First-principles data

orthorhombic LuNiGeSi2 (Cmmm, orthorhombic) | r2SCAN | magnetization M 0.00 μ_B/atom
trigonal Li2Mg2O3 (P-3m1, trigonal) | HSE06 | magnetization M 0.00 μ_B/atom